We ran r²SCAN+rVV10//rev-vdW-DF2 on the reaction H2* + Cl* → HCl* + H* on Al-terminated D023-ZrAl3(110) (remark: the same calculation in rev-vdW-DF2 missed its lab check; DFT didn't follow the whole path) and found that its E_act vs. separately adsorbed reactants is 1.57 eV.
When an In atom (bonded to 5 O; to 6 O without the defect; 2.81 Å from the defect) at an O vacancy holding two H (charge 0; as two H on metals; the missing O was bonded to 2 In, 1 Ga and 1 Zn; nearest metals Zn at 1.7 Å, Ga at 2.0 Å, In at 2.8 Å, In at 2.8 Å and In at 3.2 Å) in amorphous mixed oxide of indium, gallium and zinc in the atomic proportions 3:2:1 is calculated with r²SCAN (remark: such values missed their lab check, which had only other elements; a learned potential made the glass; includes a lasting rearrangement of the glass), the C_Q(¹¹⁵In) is 258 MHz and the ηQ is 0.47.
We ran rev-vdW-DF2//r²SCAN+rVV10 on the reaction Si-H* + VO(OiPr)3 → Si-VO(OiPr)2* + iPrOH (ligand exchange on a hydrogen-ended surface) on Si(100)-(2×1):H, one H per surface dimer atom (1.18 nm² cell) (remark: not checked against measurements) and found that its adsorption energy before reaction (negative if bound) is -0.69 eV, its overall reaction energy, from separated reactants to separated products is 0.56 eV, its E_rxn at the most stable site found (separated products vs. separated reactants) is 0.41 eV, its reaction energy from separated reactants to adsorbed products, before desorption is 0.36 eV and its product desorption energy is 0.20 eV.
When held-flat layered hexagonal Al0.75Sc0.25N with 6.25% O substituting on the anion sublattice and 2.08% charge-compensating vacancies on the cation sublattice (clamped to the wurtzite phase's (0001) plane at +1% biaxial strain, one quasi-random Al35Sc12N45O3 cell) is calculated with HSE06 on r²SCAN+rVV10 geometries (remark: not checked against measurements), the energy relative to the wurtzite film is 221.3 meV per formula unit.
We ran transition-state theory on HSE06-D3(BJ)//r²SCAN+rVV10 on the ligand transfer F* + AlCl(CH3)2 → Cl* + AlF(CH3)2, which hands Cl to a top In atom (originally bonded to 6 F; already with 1 Cl in place of as many F) on InF3 (01-12) surface (1.17 nm² cell) (remark: r2SCAN+rVV10 missed its lab check on barriers; a barrierless path may exist; a higher saddle may lie on the way; a lower path may exist; other bonds change too; the barrier may be largely the molecule's release from another site; the products lie above the transition state) and found that its log10 of the kinetic constant in s⁻¹ for the adsorbed molecule passing over the barrier at 150 °C is -3.7, its log10 of the kinetic constant in s⁻¹ for the adsorbed molecule passing over the barrier at 250 °C is -0.6 and its log10 of the kinetic constant in s⁻¹ for the adsorbed molecule passing over the barrier at 350 °C is 1.5.
When a Si vacancy near the interface of nitrided SiO2 on Si0.75Ge0.25(110) strained to Si (8.5 Å into the Si0.75Ge0.25 from interface 1, at a site bonded to 3 Ge + 1 Si) is calculated with HSE06 (remark: one site in one model; this method missed its lab check), the Et − Ev (-1/-2), a-SiO2 is 4.57 eV and the trap level (-1/-2) below EC of a-SiO2 is 2.91 eV.
We ran harmonic transition-state theory on optB88-vdW//rev-vdW-DF2 on the H-transfer step from adsorbed CH3OH to the Ir(100) surface, CH3OH* → CH2OH* + H* (remark: the same calculation in rev-vdW-DF2 missed its lab check on barriers) and found that its log10(k1/s⁻¹), forward step, T = 200 °C is 6.6, its log10(k1/s⁻¹), forward step, T = 300 °C is 7.5, its log10(k1/s⁻¹), forward step, T = 400 °C is 8.1, its base-10 logarithm of the per-site reverse rate constant in s⁻¹ at 300 °C and unit coverages is 3.9 and its log10 of the reactive sticking probability at 300 °C is -2.3.
We ran PBE0-D3(BJ)//ωB97X-D3(BJ) on the gas-phase formation of V(SiHCl2)Cl3 and HCl from VCl4 and SiH2Cl2 by silylation (remark: not checked against measurements) and found that its molar reaction enthalpy ΔrH at T = 298 K is 98.3 kJ mol⁻¹.
We ran RPBE//rev-vdW-DF2 on the decomposition of surface-bound CHNH to surface-bound CH and NH on aluminum-terminated NiAl(100) (remark: not checked against measurements) and found that its energy change of the surface reaction, each species adsorbed on its own is -0.19 eV.
We ran HSE06 on r²SCAN geometries on Si3Ge (P-4m2) with Pb on 3.12% of the Ge sites (3.8×10²⁰ cm⁻³) (ordered alloy, periodic array of neutral dopants, at the undoped r2SCAN lattice, no spin-orbit coupling) (remark: not checked against measurements) and found that its doped-to-undoped conduction band velocity ratio at the filling level for one electron per dopant, corrected for supercell band folding is 1.01, its Bloch character of the unfolded conduction band at the filling level for one electron per dopant atom is 99 %, its projection of the conduction band onto Pb atoms at the Fermi energy for one electron per dopant atom is 2.0 % and its replaced-atom character of the undoped conduction band at the energy corresponding to a filling of one electron per dopant is 1.3 %.
When the recoil ejection of NH2 from the surface of GaN(10-10) with a single NH2 on each outermost Ga and a single H on each outermost N (kick along the outward normal to the group NH2 as a whole, which has 1 N-Ga bond to the surface and whose N lies 0.73 Å below the highest atom, 0.99 nm² cell at 0 K, one trajectory after a recoil of 4.192 eV) is calculated with r²SCAN molecular dynamics, the potential energy gain after 7.94 fs is 1.11 eV, the potential energy gain after 16.9 fs is 2.25 eV, the potential energy gain after 30.4 fs is 3.11 eV, the potential energy gain after 48.4 fs is 3.55 eV, the potential energy gain after 70.9 fs is 3.73 eV and the potential energy gain after 97.9 fs is 3.83 eV.
When anatase TiO2 (I41/amd) with H on 0.781% of the O sites (4.6×10²⁰ cm⁻³) (periodic array of neutral dopants, at the undoped r2SCAN lattice, no spin-orbit coupling) is calculated with TASK on r²SCAN geometries (remark: not checked against measurements), the number of delocalised electrons contributed per dopant is 1.
When Ba on In's site in zinc-blende InSb [F-43m] is calculated with DD-RSH-CAM, the nearest-neighbour Ba–Sb distance, charge state +1 is 3.23 Å and the off-center displacement of Ba (charge state +1) is 1.55 Å.
When Ge substituting for Si next to F substituting for C in 4H-silicon carbide [#186] (4H polytype, charge +3, on the C site with 4 Si at 1.88 to 1.90 Å and the Si site with 4 C at 1.89 to 1.90 Å, atom: C with 3 Si at 1.88 to 1.93 Å and 1 Ge at 1.89 Å, 1.9 Å from the defect) is calculated with r²SCAN ΔSCF (remark: such values missed their lab check), the C 1s core-level shift relative to the same site in the perfect crystal is 1.53 eV, the ΔEB(C 1s) relative to the perfect-crystal C site average is 1.55 eV, the initial-state term of ΔEB(C 1s) (defective minus perfect crystal, same site) is 1.66 eV and the screening contribution to the C 1s binding-energy shift with respect to the corresponding site in the pristine crystal is -0.13 eV.
We ran r²SCAN+rVV10 on the (10-10) face of ZrS2 (zirconium disulfide) [#164] (1T polytype, 15.9 Å slab, relaxed in the 1×1 cell, cut between atomic planes 1.06 Å apart, with S outermost on both sides, for the Zr atom 1.30 Å below the outermost atom) and found that its outward relaxation relative to the bulk-terminated position is -0.07 Å, its lateral displacement relative to the bulk-terminated position is 0.34 Å, its partial charge from Bader analysis is 2.13 e and its d_min(Zr-S) is 2.448 Å.
We ran BEEF-vdW on rev-vdW-DF2 geometries on an ordered monolayer of the thiol C11H25NS (R-SH → RS* + H*, R = 11-aminoundecyl, H* on a surface anion) on bare AlN(10-10) (2.59 molecules per nm², 2 per cell) (remark: not checked against measurements) and found that its reaction energy per molecule relative to the uncoated surface and gas-phase molecules (negative = favorable) is -3.53 eV.
We ran r²SCAN ΔSCF on r²SCAN+rVV10 geometries on a C atom (bonded to 3 H and C) of intact adsorbed EtSH on pristine anatase TiO2(101) (coverage 0.86 per nm²) (remark: its lab check passed, but had no case like this) and found that its binding energy Eb of the carbon 1s level with respect to the vacuum level of the surface without adsorbates (calibrated to one measured line) is 290.41 eV.
When the molecular O2 interstitial defect in amorphous InGaO (In/Ga = 1/5) (at a site beside a void where it rests at charge 0 as a triplet O2 molecule, with O bonded to no metal, and O bonded to no metal) is calculated with HSE06 (remark: a learned potential made the glass; not checked against measurements, and a related check on crystals missed; one site in one model), the effective two-electron correlation energy (U_eff) is -0.45 eV.
We ran r²SCAN+rVV10 on the reaction Si-O + HBr → Si-Br + H-O of one molecule with one Si-O bond in borophosphosilicate glass with three B and two P to 14 Si (modelled as Si28B6P4O75) (at one 1.62 Å bond picked as typical, with the attacked Si bonded to 4 O, and the leaving O to 2 Si at an angle of 142° to the bond, at the transition state) (remark: the glass is a bond-switching model; the attacked bond doesn't fully break) and found that its internuclear distance r between the attacked silicon and the leaving oxygen is 1.77 Å, its d(Si–Br) between the attacked atom and the Br from the molecule is 3.10 Å, its Br–H distance (Br from the molecule, H the transferred atom) is 3.16 Å and its O(leaving)–H(transferred) distance is 1.07 Å.
When solute Ru atoms in IrSi (iridium monosilicide) [#62] (rich limits set by the pure elements or spontaneous vacancies, ignoring other compounds) is calculated with r²SCAN (remark: this method missed its lab check; this route is in doubt), the equilibrium Ea for Ir-vacancy-assisted diffusion from the ground-state site, Ir-rich is 4.71 eV and the activation energy for Ir-vacancy-mediated diffusion at equilibrium under Si-rich conditions, referenced to the most stable site is 3.24 eV.
When a Zn monovacancy in sphalerite (zinc sulfide) (net spin 1 μB at charge +1 and 0 μB at charge 0) is calculated with DD-r²SCAN, the ε(+/0) − Ev is 0.40 eV and the Ec − ε(+/0) is 3.54 eV.
We ran PBEsol on Ru (ruthenium) [#225] (under a constant hydrostatic pressure of 4 GPa, in tension along [100], other stresses relaxed, stress and strain counted from the hydrostatic state) and found that its tensile stress (true) at 1% extension is 3.53 GPa, its tensile stress (true) at 2.5% extension is 8.72 GPa and its tensile stress (true) at 5% extension is 17.8 GPa.
When Br substituting for P in ordered Ga0.75Al0.25P [#215] (an ordered alloy) is calculated with DD-RSH-CAM (remark: this charge state isn't settled), the nearest-neighbour Br–Al distance, charge state +2 is 2.57 Å, the off-center displacement of Br (charge state +2) is 0.02 Å, the nearest-neighbour Br–Al distance, charge state +1 is 2.52 Å, the off-center displacement of Br (charge state +1) is 0.03 Å, the nearest-neighbour Br–Al distance, charge state 0 is 2.46 Å and the off-center displacement of Br (charge state 0) is 0.02 Å.
We ran HSE06 on a near-interface O vacancy complexed with 2 H atoms for SiO2 on the polar faces of GaN (2.5 Å into the amorphous SiO2 from interface 1, the Ga face, (0001), of GaN against SiO2) (remark: one site in one model) and found that its net spin magnetic moment in charge state 0 is 0.00 μ_B.
We ran r²SCAN on an unsupported 1.73-nm-thick nanosheet with (111) faces, made of AuAl2 (purple plague) [#225] (15 atomic layers, both faces Al-terminated and cut 0.87 Å above the next Au layer) and found that its geometry-optimised interlayer separation (layers 1 and 2 from the top) is 0.699 Å, its geometry-optimised interlayer separation (layers 2 and 3 from the top) is 0.848 Å and its geometry-optimised interlayer separation (layers 3 and 4 from the top) is 1.747 Å.
We ran transition-state theory on r²SCAN+rVV10 on the etch step (*O)SiF3 + H2O(g) → *OH + SiF3(OH)(g) (H2O breaking the last Si-O back bond; once the site has reacted with 2 HF) on α-cristobalite SiO2(101) with 4.9 NH2 per nm² (1.63 nm² cell) (remark: this method missed its lab check on barriers; the surface is metastable, as it has a lower form) and found that its log10 of the rate of passage through the TS in s⁻¹ per free site from the gas-phase reactant at 1 Torr and 25 °C is -8.6, its log10 of the rate of passage through the TS in s⁻¹ per free site from the gas-phase reactant at 1 Torr and 250 °C is -4.4, its log10 of the rate of passage through the TS in s⁻¹ per free site from the gas-phase reactant at 1 Torr and 600 °C is -2.1, its log base 10 of the per-second reaction rate constant of the adsorbed species at 25 °C is -6.1, its log base 10 of the per-second reaction rate constant of the adsorbed species at 250 °C is 2.1 and its log base 10 of the per-second reaction rate constant of the adsorbed species at 600 °C is 6.4.
We ran HSE06 on defect complex of an oxygen vacancy and an added nitrogen atom near the a-ZrO2/a-SiO2 heterointerface (0.3 Å into the amorphous ZrO2 from interface 1) (remark: one site in one model; this method missed its lab check) and found that its isotropic 14N hyperfine parameter at the most spin-polarized atom in charge state 0 is 23.6 MHz.
When K substituting for B in BN (boron nitride) [#216] is calculated with r²SCAN (remark: the spin is unsure), the number of unpaired spins in charge state +2 is 2, the number of unpaired spins in charge state +1 is 3, the number of unpaired spins in charge state -1 is 1, the number of unpaired spins in charge state -2 is 0.0, the K local moment for q = +2 (PAW sphere) is 0.23 μ_B and the K local moment for q = +1 (PAW sphere) is 0.43 μ_B.
We ran r²SCAN+rVV10 on an isolated Ta adatom on the clean p(2×2) buckled-dimer Ge(100) surface (remark: this method missed its lab check on barriers; it lies within the top layers, so is no ordinary adatom; may depend on the cell and k-mesh; assumes that the spin changes freely along the path) and found that its lowest hopping diffusion barrier is 2.380 eV.
When the aqueous cleavage of the Si-Si bond of Si(OH)-Si at a corner of a ten-atom cage cut from silicon and capped with H, as on a (111) face (a cluster model of silicon) by acid hydrolysis with H3O⁺ (3 further explicit waters, etchant at 1 mol/L, direct path with no adduct) is calculated with ωB97M-V/SMD//B3LYP-D4 (remark: this method missed its lab check; the change with temperature is unreliable; probably too high, as the hydronium must stay beside the bond), the Gibbs free energy barrier at 80 °C (largest rise from the reactants or any preceding minimum) is 166.8 kJ mol⁻¹, the common logarithm of the transition-state theory (TST) rate per bond per second in 1 molar etchant at 80 °C is -11.8, the Gibbs free energy barrier at 160 °C (largest rise from the reactants or any preceding minimum) is 185.1 kJ mol⁻¹ and the common logarithm of the transition-state theory (TST) rate per bond per second in 1 molar etchant at 160 °C is -9.4.
We ran r²SCAN on solute W atoms in Mo3Si (trimolybdenum silicide) [#223] (rich limits set by the pure elements or spontaneous vacancies, ignoring other compounds) (remark: not checked against measurements) and found that its equilibrium interstitial diffusion activation energy Q in the Mo-rich limit, measured from its lowest-energy site is 9.01 eV and its equilibrium interstitial diffusion activation energy Q in the Si-rich limit, measured from its lowest-energy site is 9.45 eV.
We ran r²SCAN with HSE06 band edges + a polaron self-interaction correction on Sr substituting for Al in ordered In0.125Al0.875N [#8] (an ordered alloy, on the 2a site with 4 N neighbours at a mean 1.91 Å) (remark: such peaks were too low in GaN; this method missed its lab check on levels) and found that its photoluminescence peak energy for radiative recombination of a conduction-band electron with the defect in charge state 0 is 2.48 eV.